{"compound": "ZrNi4In", "space_group": "#216", "system": "(1 0 0)-oriented surface", "method": "r²SCAN", "remark": "on (100), N next to Zr, H to Ni and Zr", "r2SCAN NH3* dissociation barrier [eV]": 0.77, "r²SCAN transition state energy for dissociative chemisorption of NH3 [eV]": -0.459}
{"compound": "La2Al2Sn", "space_group": "Cmcm", "system": "(010) surface", "method": "r²SCAN", "remark": "on (010), N next to La, H to La and Sn", "r2SCAN NH3* dissociation barrier [eV]": 0.94, "energy barrier for dissociating gaseous NH3 on the surface (r²SCAN) [eV]": 0.30, "r²SCAN transition state energy for dissociative chemisorption of NH3 [eV]": 0.301}
{"compound": "Ba4Ga3Si", "space_group": "#25", "system": "(0 0 1)-oriented surface", "method": "r²SCAN", "remark": "on the second side of (001), N next to Ba, H to Ba and Ga", "r2SCAN NH3* dissociation barrier [eV]": 0.76, "energy barrier for dissociating gaseous NH3 on the surface (r²SCAN) [eV]": 0.30, "NH3 dissociated-state energy with the fragments next to each other (r2SCAN meta-GGA) [eV]": -1.25, "r²SCAN transition state energy for dissociative chemisorption of NH3 [eV]": 0.303}
{"compound": "Dy4Ni3Ge", "space_group": "#25", "system": "(0 0 1)-oriented surface", "method": "r²SCAN", "remark": "on the first side of (001), N next to Dy, H to Dy and Ni", "r2SCAN NH3* dissociation barrier [eV]": 0.63, "NH3 dissociated-state energy with the fragments next to each other (r2SCAN meta-GGA) [eV]": -1.96, "r²SCAN transition state energy for dissociative chemisorption of NH3 [eV]": -0.192}
{"compound": "LaCoGe2", "space_group": "#63", "system": "(1 3 1)-oriented surface", "method": "r²SCAN", "remark": "on (131), nearest to Co", "r2SCAN NH3* dissociation barrier [eV]": 0.74, "NH3 dissociated-state energy with the fragments next to each other (r2SCAN meta-GGA) [eV]": -1.25, "r²SCAN transition state energy for dissociative chemisorption of NH3 [eV]": -0.098}
{"compound": "Ti4C3", "space_group": "Cmmm", "system": "(010) surface", "method": "r²SCAN", "remark": "on the Ti2C side of (010), next to Ti", "r2SCAN NH3* dissociation barrier [eV]": 0.50, "r²SCAN transition state energy for dissociative chemisorption of NH3 [eV]": -0.341, "NH3 dissociated-state energy with the fragments next to each other (r2SCAN meta-GGA) [eV]": -2.75}
{"compound": "Y3Al", "space_group": "#221", "system": "(1 1 1)-oriented surface", "method": "r²SCAN", "remark": "on (111), next to Y", "r2SCAN NH3* dissociation barrier [eV]": 0.70, "r²SCAN transition state energy for dissociative chemisorption of NH3 [eV]": -0.21, "NH3 dissociated-state energy with the fragments next to each other (r2SCAN meta-GGA) [eV]": -2.95}
{"compound": "Y2InSe", "space_group": "#194", "system": "(10-10)-oriented surface", "method": "r²SCAN", "remark": "on (10−10), N next to Y, H to In and Y", "r2SCAN NH3* dissociation barrier [eV]": 0.86, "r²SCAN transition state energy for dissociative chemisorption of NH3 [eV]": -0.163}
{"compound": "Hf3ZrO", "space_group": "Cm", "system": "(001) surface", "method": "r²SCAN", "remark": "on the second side of (001), next to Hf", "r2SCAN NH3* dissociation barrier [eV]": 0.62, "NH3 dissociated-state energy with the fragments next to each other (r2SCAN meta-GGA) [eV]": -2.90, "r²SCAN transition state energy for dissociative chemisorption of NH3 [eV]": -0.505}
{"compound": "Y8P3S4", "space_group": "#12", "system": "(0 1 0)-oriented surface", "method": "r²SCAN", "remark": "on the Y4PS2 side of (010), next to Y", "r2SCAN NH3* dissociation barrier [eV]": 0.81, "NH3 dissociated-state energy with the fragments next to each other (r2SCAN meta-GGA) [eV]": -2.33, "r²SCAN transition state energy for dissociative chemisorption of NH3 [eV]": -0.104}
{"compound": "Sc2Ge3", "space_group": "#71", "system": "(0 1 1)-oriented surface", "method": "r²SCAN", "remark": "on (011), N next to Sc, H to Ge and Sc", "r2SCAN NH3* dissociation barrier [eV]": 1.04, "energy barrier for dissociating gaseous NH3 on the surface (r²SCAN) [eV]": 0.01, "NH3 dissociated-state energy with the fragments next to each other (r2SCAN meta-GGA) [eV]": -0.82, "r²SCAN transition state energy for dissociative chemisorption of NH3 [eV]": 0.008}
{"compound": "Ti8CN3", "space_group": "C2/m", "system": "(20-1) surface", "method": "r²SCAN", "remark": "on (20−1), next to Ti", "r2SCAN NH3* dissociation barrier [eV]": 0.22, "NH3 dissociated-state energy with the fragments next to each other (r2SCAN meta-GGA) [eV]": -2.65, "r²SCAN transition state energy for dissociative chemisorption of NH3 [eV]": -0.709}
{"compound": "zincochromite (zinc chromite)", "system": "(1 0 0)-oriented surface", "method": "r²SCAN", "remark": "on (100), N next to Cr, H to O", "r2SCAN NH3* dissociation barrier [eV]": 1.29, "r²SCAN transition state energy for dissociative chemisorption of NH3 [eV]": -0.166}
{"compound": "NiAs-type ScTe", "space_group": "P63/mmc", "system": "(10-10) surface", "method": "r²SCAN", "remark": "on (10−10), next to Sc", "r2SCAN NH3* dissociation barrier [eV]": 1.20, "energy barrier for dissociating gaseous NH3 on the surface (r²SCAN) [eV]": 0.13, "NH3 dissociated-state energy with the fragments next to each other (r2SCAN meta-GGA) [eV]": -1.29, "r²SCAN transition state energy for dissociative chemisorption of NH3 [eV]": 0.133}
{"compound": "Zr5CrSb2", "space_group": "I4/mcm", "system": "(100) surface", "method": "r²SCAN", "remark": "on (100), next to Zr", "r2SCAN NH3* dissociation barrier [eV]": 0.41, "NH3 dissociated-state energy with the fragments next to each other (r2SCAN meta-GGA) [eV]": -3.01, "r²SCAN transition state energy for dissociative chemisorption of NH3 [eV]": -0.599}
{"compound": "Er4Ni3Si", "space_group": "Pmm2", "system": "(001) surface", "method": "r²SCAN", "remark": "on the first side of (001), N next to Er, H to Er and Ni", "r2SCAN NH3* dissociation barrier [eV]": 0.61, "NH3 dissociated-state energy with the fragments next to each other (r2SCAN meta-GGA) [eV]": -1.95, "r²SCAN transition state energy for dissociative chemisorption of NH3 [eV]": -0.238}